First-principles data

* C (Fd-3m, cubic), boron at a substitutional site complexed with boron at a substitutional site, charge -1, spin 1/2, about D3d symmetry, nucleus: C with 4 C at 1.53 to 1.55 Å, 2.44 Å from the atom with the most spin, mean of 6 alike: PBEsol on HSE06 geometries isotropic HFCC for ¹³C 16.1 MHz, dipolar part of the ¹³C hyperfine interaction, (A∥ − A_iso)/2 3.94 MHz, spin density integrated over the atom's Voronoi cell 0.029 electrons
* 4H-SiC (P63mc, hexagonal), substitutional molybdenum impurity at the silicon site, 4H polytype, charge -1, spin 3/2, on the quasi-cubic site of Si, about Cs symmetry, nucleus: C with 3 Si at 1.85 Å and 1 Mo at 2.09 Å, 2.09 Å from the atom with the most spin: DD-PBE0 on HSE06 geometries isotropic HFCC for ¹³C -10.8 MHz, dipolar part of the ¹³C hyperfine interaction, (A∥ − A_iso)/2 0.55 MHz, spin density integrated over the atom's Voronoi cell 0.064 electrons